Calculated properties

orthorhombic Li3AlF6 | r2SCAN with spin–orbit coupling | r2SCAN gap with the coupling: 9.29 eV
Rh3B in Cmcm, #63 | r2SCAN | mean interband ε2 from 800 to 2500 nm: 67
Zr2Ga2Al in C2/m, #12 | r2SCAN | field gradient Vzz (Al): 1.54 ×10²¹ V/m² | field gradient's asymmetry (Al): 0.37 | quadrupole coupling size (Al): 5.45 MHz | highest NQR line (Al): 1.59 MHz
La3Rh2Ir7 in R-3m, #166 | r2SCAN | field gradient Vzz (Rh): -5.29 ×10²¹ V/m² | field gradient's asymmetry (Rh): 0.00
YPdGa in P-62m | r2SCAN | interband ε2 (0.5 eV): 40 | interband ε2 (0.75 eV): 26 | interband ε2 (1 eV): 31 | interband ε2 (1.25 eV): 31 | interband ε2 (1.5 eV): 17 | interband ε2 (2 eV): 14
Nb3Ag2 in I4/mmm, #139 | r2SCAN | mean Bader charge (Nb): 0.35 e | mean Bader charge (Ag): -0.52 e
Ce2O2(CN2) in P63/mmc, #194 | r2SCAN | mean electron mass: 6.50 electron masses
BaV13O18 in P1, #1 | r2SCAN+U | elastic constant (C45): -4.7 GPa | elastic constant (C46): -18.6 GPa | elastic constant (C56): -3.5 GPa
Tl3WI2Cl6 in P-1, #2 | HSE06 | calculated band gap: 0.44 eV
V2WRu3 in P4/mmm | r2SCAN | bulk modulus: 287 GPa
K2BiSi3O9 in R3, #146 | r2SCAN | calculated least direct gap with spin-orbit coupling: 1.20 eV
RbNaMnBr4 in P21/m | r2SCAN+U+rVV10 | mean Bader basin volume (Rb): 29.2 Å³ | mean Bader basin volume (Na): 10.5 Å³ | mean Bader basin volume (Mn): 14.3 Å³ | mean Bader basin volume (Br): 42.5 Å³